Formula & Space group & Case & Theory & Remark & Overall reaction energy per atom removed [eV] \\
\hline
LaCl$_{3}$ (10-10) & - & reaction La* + 3 Cl* + NH3(g) → La vacancy + LaCl2(NH2)(g) + HCl(g) at a top La atom (originally bonded to 8 Cl), surface unit cell of 1.96 nm² & r²SCAN+rVV10 & this method missed its lab check on which materials etch & 6.31 \\
fluorinated monoclinic HfO2(-111), with 18.3 F per nm² & - & reaction Hf* + 4 F* + 4 SiBr4(g) → Hf vacancy + HfBr4(g) + 4 SiFBr3(g) at a top Hf atom (originally bonded to 6 F; already out on the surface, 6.3 Å from its lattice site), in a rebuilt form of the surface, 1.31 nm² cell & RPBE//r²SCAN+rVV10 & r2SCAN+rVV10 missed its lab check on which materials etch; the surface has many rebuilt forms, and lower ones may exist; the surface is metastable, as it has a lower form & 0.01 \\
SnF$_{4}$ (001) & - & reaction Sn* + 4 F* + 3 HI(g) → Sn vacancy + SnFI3(g) + 3 HF(g) at a top Sn atom (originally bonded to 6 F), surface unit cell of 1.65 nm² & r²SCAN+rVV10 & this method missed its lab check on which materials etch & 2.59 \\
6-fold site of α-AlF$_{3}$(01-12) & - & reaction Al* + 3 F* + 2 SiCl4(g) → Al vacancy + AlFCl2(g) + 2 SiFCl3(g) at a top Al atom (originally bonded to 6 F), surface unit cell of 1.92 nm² & HSE06-D3(BJ)//r²SCAN+rVV10 & r2SCAN+rVV10 missed its lab check on which materials etch & 4.74 \\
GaF3(01-12) at its sixfold site & - & reaction Ga* + 3 F* + 3 H(Me2amd)(g) → Ga vacancy + Ga(Me2amd)3(g) + 3 HF(g) (Me2amd = N,N'-dimethylacetamidinate) at a top Ga atom (originally bonded to 6 F), 2.01 nm² cell & RPBE//r²SCAN+rVV10 & r2SCAN+rVV10 missed its lab check on which materials etch & 2.88 \\
CdF$_{2}$ (111) & - & reaction Cd* + 2 F* + 2 CH3OH(g) → Cd vacancy + Cd(OCH3)2(g) + 2 HF(g) at a top Cd atom (originally bonded to 7 F), surface unit cell of 1.50 nm² & ωB97M-V//r²SCAN+rVV10 & r2SCAN+rVV10 missed its lab check on which materials etch & 5.63 \\
FeF$_{3}$(01-12), fivefold site & - & reaction Fe* + 3 F* + 3 Hhfac(g) → Fe vacancy + Fe(hfac)3(g) + 3 HF(g) at a top Fe atom (originally bonded to 5 F), surface unit cell of 1.33 nm² & ωB97M-V//r²SCAN+rVV10 & r2SCAN+rVV10 missed its lab check on which materials etch; another spin state is close in energy & 3.23 \\
MgF$_{2}$ (110) & - & reaction Mg* + 2 F* + N2H4(g) → Mg vacancy + MgF2(N2H4)(g) at a top Mg atom (originally bonded to 5 F), surface unit cell of 1.58 nm² & rev-vdW-DF2//r²SCAN+rVV10 & not checked against measurements & 4.15 \\
bulk MnCl2 & R-3m & etch reaction MnCl2(s) + iPrOH(g) → MnCl(OiPr)(g) + HCl(g) & ωB97M-V//r²SCAN+rVV10 & only r2SCAN+rVV10 has a lab check's verdict & 3.35 \\
α-phase PdCl$_{2}$(110) & - & reaction Pd* + 2 Cl* + 2 H2O(g) → Pd vacancy + Pd(OH)2(g) + 2 HCl(g) at a top Pd atom (originally bonded to 4 Cl), surface unit cell of 1.55 nm² & HSE06-D3(BJ)//r²SCAN+rVV10 & r2SCAN+rVV10 missed its lab check on which materials etch & 7.39 \\
InF$_{3}$ (bulk) & R-3c & etch reaction InF3(s) + 2 CH3CN(g) → InF3(CH3CN)2(g) & HSE06-D3(BJ)//r²SCAN+rVV10 & only r2SCAN+rVV10 has a lab check's verdict & 1.61 \\
unpassivated MgO(100) surface & - & reaction Mg* + 2 HCl(g) + THF(g) → Mg vacancy holding 2 H + MgCl2(THF)(g) at a top Mg atom (originally bonded to 5 O), surface unit cell of 1.41 nm² & ωB97M-V//r²SCAN+rVV10 & not checked against measurements & -0.25 \\